First-principles data

Within vdW-DF-cx, tetragonal ordered In$_{0.5}$Ga$_{0.5}$Bi (P-4m2) is found to have a formation energy of 0.0 eV atom⁻¹. Within GGA-PBE, orthorhombic V$_{2}$CoBC (Pnnm) is found to have a formation energy of -0.4 eV atom⁻¹. Within DFT-LDA, orthorhombic PbSnO$_{3}$ (Amm2) (remark: doubtful: it includes the strain energy of another functional's geometry) is found to have a formation energy of -1.7 eV atom⁻¹. tetragonal CoZnIrO$_{4}$ (P4$_{1}$22) was studied in PBE+U, where its formation energy equals -1.3 eV atom⁻¹.